Computed values

When KNa2Ag3As2 [R-3m] is calculated with r2SCAN, the ΔEf is -0.41 eV per atom.